Computed values

[r²SCAN] cubic PdF2 (space group Pa-3, #205): maximum altermagnetic spin splitting = 0.26 eV, avg. altermagnetic splitting ΔE_avg = 0.043 eV, stabilization energy of the best altermagnetic state over the best non-altermagnetic state = 2.9 meV per magnetic atom
[r2SCAN+rVV10] MnS2 (space group Pnnm): maximum altermagnetic spin splitting = 0.44 eV, avg. altermagnetic splitting ΔE_avg = 0.081 eV, stabilization energy of the best altermagnetic state over the best non-altermagnetic state = 28.4 meV per magnetic atom
[r²SCAN] orthorhombic FeRbBrCl2 (space group Ibam, #72): maximum altermagnetic spin splitting = 0.16 eV, avg. altermagnetic splitting ΔE_avg = 0.043 eV, stabilization energy of the best altermagnetic state over the best non-altermagnetic state = 26.4 meV per magnetic atom
[r2SCAN+rVV10] monoclinic CrSc2FeN4 (space group C2, #5): maximum altermagnetic spin splitting = 0.55 eV, avg. altermagnetic splitting ΔE_avg = 0.093 eV, stabilization energy of the best altermagnetic state over the best non-altermagnetic state = 25.6 meV per magnetic atom
[r2SCAN+U] La2MnFeO6 (space group P21/c): maximum altermagnetic spin splitting = 0.14 eV, avg. altermagnetic splitting ΔE_avg = 0.054 eV, stabilization energy of the best altermagnetic state over the best non-altermagnetic state = 3.3 meV per magnetic atom
[r2SCAN+U] orthorhombic MnFe2O6H3 (space group Pmn2_1, #31): maximum altermagnetic spin splitting = 0.23 eV, avg. altermagnetic splitting ΔE_avg = 0.072 eV, stabilization energy of the best altermagnetic state over the best non-altermagnetic state = 26.5 meV per magnetic atom
[r2SCAN+U] monoclinic Fe2SiO4F (space group C2/c, #15): maximum altermagnetic spin splitting = 0.72 eV, avg. altermagnetic splitting ΔE_avg = 0.264 eV, stabilization energy of the best altermagnetic state over the best non-altermagnetic state = 17.2 meV per magnetic atom
[r2SCAN+U+rVV10] orthorhombic MnBrCl (space group Pmn2_1, #31): maximum altermagnetic spin splitting = 0.27 eV, avg. altermagnetic splitting ΔE_avg = 0.062 eV, stabilization energy of the best altermagnetic state over the best non-altermagnetic state = 12.2 meV per magnetic atom
[r2SCAN+U+rVV10] orthorhombic FeCo2Cl6 (space group Pnnm, #58): maximum altermagnetic spin splitting = 0.30 eV, avg. altermagnetic splitting ΔE_avg = 0.059 eV, stabilization energy of the best altermagnetic state over the best non-altermagnetic state = 8.5 meV per magnetic atom
[r²SCAN] MnSiN2 (space group Pna21): maximum altermagnetic spin splitting = 0.15 eV, avg. altermagnetic splitting ΔE_avg = 0.024 eV, stabilization energy of the best altermagnetic state over the best non-altermagnetic state = 34.3 meV per magnetic atom
[r2SCAN+U] orthorhombic Cr2ScK4F12 (space group Fdd2, #43): maximum altermagnetic spin splitting = 0.26 eV, avg. altermagnetic splitting ΔE_avg = 0.101 eV
[r2SCAN+U] brownmillerite (AlFeCa2O5): maximum altermagnetic spin splitting = 0.05 eV, avg. altermagnetic splitting ΔE_avg = 0.010 eV, stabilization energy of the best altermagnetic state over the best non-altermagnetic state = 3.2 meV per magnetic atom
[r2SCAN+U] tetragonal Co2PO4F (space group I4_1/amd, #141): maximum altermagnetic spin splitting = 0.23 eV, avg. altermagnetic splitting ΔE_avg = 0.055 eV, stabilization energy of the best altermagnetic state over the best non-altermagnetic state = 3.6 meV per magnetic atom
[r2SCAN+U] orthorhombic VMnLiCl6 (space group Pnn2, #34): maximum altermagnetic spin splitting = 0.23 eV, avg. altermagnetic splitting ΔE_avg = 0.035 eV, stabilization energy of the best altermagnetic state over the best non-altermagnetic state = 0.6 meV per magnetic atom
[r2SCAN+U+rVV10] Ca2Fe2O5 (space group C2): maximum altermagnetic spin splitting = 0.38 eV, avg. altermagnetic splitting ΔE_avg = 0.074 eV, stabilization energy of the best altermagnetic state over the best non-altermagnetic state = 8.2 meV per magnetic atom
[r2SCAN+rVV10] Nb2VS4 (space group Pc): maximum altermagnetic spin splitting = 0.13 eV, avg. altermagnetic splitting ΔE_avg = 0.020 eV, stabilization energy of the best altermagnetic state over the best non-altermagnetic state = 0.0 meV per magnetic atom
[r2SCAN+U] orthorhombic CoOF (space group Pmn2_1, #31): maximum altermagnetic spin splitting = 0.27 eV, avg. altermagnetic splitting ΔE_avg = 0.063 eV, stabilization energy of the best altermagnetic state over the best non-altermagnetic state = 17.6 meV per magnetic atom
[r2SCAN+U] FeSeO4 (space group Cmcm): maximum altermagnetic spin splitting = 0.03 eV, avg. altermagnetic splitting ΔE_avg = 0.008 eV, stabilization energy of the best altermagnetic state over the best non-altermagnetic state = 3.1 meV per magnetic atom
[r2SCAN+U] tetragonal FeNaF4 (space group I4_1md, #109): maximum altermagnetic spin splitting = 0.28 eV, avg. altermagnetic splitting ΔE_avg = 0.046 eV, stabilization energy of the best altermagnetic state over the best non-altermagnetic state = 18.3 meV per magnetic atom
[r2SCAN+U] CuNiO(SO4) (space group C2/c): maximum altermagnetic spin splitting = 0.42 eV, avg. altermagnetic splitting ΔE_avg = 0.078 eV, stabilization energy of the best altermagnetic state over the best non-altermagnetic state = 4.2 meV per magnetic atom
[r2SCAN+U] Fe4O5 (space group Cmcm): maximum altermagnetic spin splitting = 0.00 eV, avg. altermagnetic splitting ΔE_avg = 0.000 eV, stabilization energy of the best altermagnetic state over the best non-altermagnetic state = 0.1 meV per magnetic atom
[r2SCAN+U] monoclinic V2Fe3CoO10 (space group C2, #5): maximum altermagnetic spin splitting = 0.43 eV, avg. altermagnetic splitting ΔE_avg = 0.151 eV, stabilization energy of the best altermagnetic state over the best non-altermagnetic state = 11.0 meV per magnetic atom
[r2SCAN+U] rhombohedral CoAgF3 (space group R-3c, #167): maximum altermagnetic spin splitting = 0.06 eV, stabilization energy of the best altermagnetic state over the best non-altermagnetic state = 10.8 meV per magnetic atom
[r²SCAN] orthorhombic ReSrO3 (space group Pnma, #62): maximum altermagnetic spin splitting = 0.08 eV, avg. altermagnetic splitting ΔE_avg = 0.007 eV, stabilization energy of the best altermagnetic state over the best non-altermagnetic state = 79.2 meV per magnetic atom
[r2SCAN+U] monoclinic VFe2O5 (space group C2/c, #15): maximum altermagnetic spin splitting = 0.45 eV, avg. altermagnetic splitting ΔE_avg = 0.162 eV
[r2SCAN+U] orthorhombic NiTlPO4 (space group Pna2_1, #33): maximum altermagnetic spin splitting = 0.10 eV, avg. altermagnetic splitting ΔE_avg = 0.014 eV, stabilization energy of the best altermagnetic state over the best non-altermagnetic state = 0.6 meV per magnetic atom
[r²SCAN] orthorhombic Mo2KOF5 (space group I222, #23): maximum altermagnetic spin splitting = 0.00 eV, avg. altermagnetic splitting ΔE_avg = 0.001 eV, stabilization energy of the best altermagnetic state over the best non-altermagnetic state = 31.1 meV per magnetic atom
[r2SCAN+rVV10] tetragonal MnBeSe2 (space group I-42d, #122): maximum altermagnetic spin splitting = 0.20 eV, stabilization energy of the best altermagnetic state over the best non-altermagnetic state = 23.2 meV per magnetic atom
[r2SCAN+rVV10] tetragonal CoCsO2 (space group I-42d, #122): maximum altermagnetic spin splitting = 0.02 eV, avg. altermagnetic splitting ΔE_avg = 0.004 eV, stabilization energy of the best altermagnetic state over the best non-altermagnetic state = 112.6 meV per magnetic atom
[r2SCAN+U] hexagonal CoO (space group P6_3/mmc, #194): maximum altermagnetic spin splitting = 0.86 eV, avg. altermagnetic splitting ΔE_avg = 0.080 eV, stabilization energy of the best altermagnetic state over the best non-altermagnetic state = 25.3 meV per magnetic atom
[r²SCAN] NaPrFe2O5 (space group P212121): maximum altermagnetic spin splitting = 0.04 eV, avg. altermagnetic splitting ΔE_avg = 0.008 eV, stabilization energy of the best altermagnetic state over the best non-altermagnetic state = 24.9 meV per magnetic atom
[r2SCAN+U] CsNiCrF6 (space group Imma): maximum altermagnetic spin splitting = 0.15 eV, avg. altermagnetic splitting ΔE_avg = 0.026 eV, stabilization energy of the best altermagnetic state over the best non-altermagnetic state = 0.0 meV per magnetic atom